DFT results

We ran TM on an In_Sc center in BaO3Sc [Pm-3m] (1 in 8) and found that its density of states within about 0.4 eV of the Fermi energy is 0.950 states/eV per atom.